Compound	Symmetry	System	Theory	Remark	Result	lab value
AgScY2	P4mm	-	HSE	-	formation energy per atom -0.1 eV per atom	-
In2Ir	I4/mcm	-	HSE	doubtful	density of states within about 0.2 eV of the Fermi energy 0.475 states/eV per atom	-
HfZr2C2N	P-3m1	-	AM05	-	density of states within about 0.2 eV of the Fermi energy 0.177 states/eV per atom	-
PdAgO2	Pmmm	-2% biaxial strain in the (001) plane	r²SCAN	-	maximum first-shell Pd–neighbour separation r_max 2.001 Å; strain along the (001) plane normal 2.050 %	-
ZnCdSSe	Pmm2	-	optB86b-vdW	-	volume per atom 24 Å³ per atom	-
RuNbV2	P4/mmm	-	r²SCAN+SOC	-	volume per atom 14 Å³ per atom	-
Ag2P2O7	C2/m	-	r²SCAN	-	shortest O nearest-neighbour distance 1.510 Å; maximum first-shell O–neighbour separation r_max 1.583 Å	-
beta-Y2Si2O7	C2/m	+2% biaxial strain in the (001) plane	GGA-PBEsol	-	minimum optical phonon frequency ω_min at the Γ point (imaginary modes negative) 105.2 cm⁻¹; average high-frequency dielectric constant 3.290; n_∞ (orientational average) 1.814	unstrained Y2Si2O7 (phase not stated): refractive index 1.731 (at 589 nm, least principal value)
BiMg2S	R-3m	-	LDA	-	formation energy per atom -0.8 eV per atom	-
Ca5SrSb3At3	Cm	at 6 GPa	GGA-PBEsol	-	volume per atom 30 Å³ per atom	-
PbCaSr2Te4	P2/m	-	r²SCAN	doubtful	electron band mass 0.40 m0	-
Zn2HgCdS4	Cm	-0.75% uniaxial strain along [010]	r²SCAN	-	ε_s 11	-